| Formula | Space group | Case | measured | Functional | Remark | Net magnetic moment [μB per atom] |
|---|---|---|---|---|---|---|
| SmScP2 | R-3m | - | - | PBEsol+SOC | - | 1.3 |
| L12 TiCo3 | Pm-3m | - | - | SOGGA | - | 0.6 |
| Bi1 Mn1 Ni6 | R3̄m | (2+2) SL | - | PBEsol | - | 0.6 |
| C1 Co1 Ir2 Mg1 | P4/mmm | - | - | HSE06 | doubtful | 0.4 |
| B2 Mo1 O8 W1 | P4̄ | (2+2) SL | - | PBEsol | - | 0.1 |
| AlB2-type CrB2 | P6/mmm | - | - | HSE06 | - | 0.7 |
| Cr1 Fe1 Ir2 | P2/m | (2+2) SL | - | PBEsol | doubtful | 0.2 |
| Co3 Pt1 | I4/mmm | - | - | PBEsol | - | 1.4 |
| ordered MnAl₀.₅In₀.₅ | P4/mmm | - | - | rVV10 | - | 1.3 |
| Co2 Ni3 Pd1 | P3m1 | - | - | PBEsol | - | 0.9 |
| CoNiCuAl3 | Pmmm | 1 + 1 superlattice | - | r2SCAN | - | 0.1 |
| Br6 Cd1 Cs2 Mn1 | P3̄m1 | (1+1) SL | - | HSE06 | - | 0.5 |
| Heusler TaCo₂Al | - | - | saturation moment per atom 0.375 μB (L2_1) | HSE06 | - | 0.5 |
| Ag1 Co4 | R3̄m | - | - | HSE06 | - | 1.5 |
| Ir3NiAu | P2/m | 1 + 1 superlattice | - | PBEsol | doubtful: two programs disagree under PBEsol | 0.1 |
| Al8 Co1 Fe2 Mn1 | P4/mmm | (1+1) SL | - | LDA | - | 0.1 |
| Au2 Co1 Cu2 In2 Ni1 | Pmmm | (2+2) SL | - | HSE06 | not the ground state | 0.2 |
| Co3Ni3Cu2 | Pmn21 | 2 + 2 superlattice | - | PBEsol | - | 0.8 |
| OsMnSn4 | I422 | - | - | PBEsol | - | 0.4 |
| B4 Co3 Ir3 Sc2 | P6/mmm | (1+1) SL | - | mBEEF | - | 0.1 |
| As1 Mn1 Te2 | R3̄m | (4+4) SL | - | r2SCAN | - | 1.1 |
| inverse Heusler Fe₂CoGa | - | - | Fe2CoGa (L2_1, Fm-3m): saturation moment per atom 1.27 μB | r2SCAN | - | 1.6 |
| Co1 Ni1 Si2 | Pmm2 | (3+3) SL | - | HSE06 | - | 0.1 |
| C2 Cr1 Mo2 N2 Ti1 | P3m1 | (1+1) SL | - | HSE06 | - | 0.1 |
| Au1 Ni1 O2 | R3̄m | - | - | r2SCAN-L | - | 0.2 |
| Fe1 Mn2 Mo2 | P4/n | (2+2) SL | - | r2SCAN | - | 1.2 |
| MnSe | P63/mmc | - | - | LDA | not the ground state | 1.8 |
| C1 Ge1 Mn1 Zr1 | P6̄m2 | - | - | MS1 | - | 0.3 |
| Te2 V1 | P3̄m1 | - | - | r2SCAN+D3(BJ) | - | 0.4 |
| Au2 Co1 Ni2 | I4mm | - | - | r2SCAN | - | 0.6 |
| hcp Ni | - | - | Ni (fcc, Fm-3m): saturation moment per atom 0.61 μB | PBEsol+SOC | - | 0.6 |
| Ni2 Pd1 | P3̄m1 | - | - | LDA | - | 0.5 |